Calculated properties

DFT (r2SCAN) run on F on O's site in amorphous InGaZnO4, at an O site originally bonded to Ga at 1.86 Å, In at 2.17 Å, Zn at 2.18 Å, Zn at 2.19 Å (remark: a learned potential made the glass; not checked against measurements; one site in one model) finished: Fermi level, counted upwards from the conduction band minimum, at which the ion takes two electrons and parts into a neutral O vacancy and a distant ion (charge +1) = 0.73 eV
hybrid DFT (HSE06) run on fluorine substituting for oxygen in amorphous gallium zinc oxide with Ga:Zn = 5:1, at an O site originally bonded to Ga at 1.81 Å, Ga at 1.87 Å, Ga at 1.96 Å (remark: a learned potential made the glass; not checked against measurements; one site in one model) finished: Fermi level, counted upwards from the conduction band minimum, at which the ion takes two electrons and parts into a neutral O vacancy and a distant ion (charge +1) = -0.13 eV